DFT results

At the DD-RSH-CAM level, Se replacing O in cubic Dy₂O₃ shows a r_min(Se–O), charge state q = +6 of 1.67 Å, a Se dopant offset from the lattice site at q = +6 of 2.40 Å, a r_min(Se–O), charge state q = +4 of 1.74 Å, a Se dopant offset from the lattice site at q = +4 of 2.01 Å, a r_min(Se–O), charge state q = +2 of 1.82 Å and a Se dopant offset from the lattice site at q = +2 of 1.37 Å.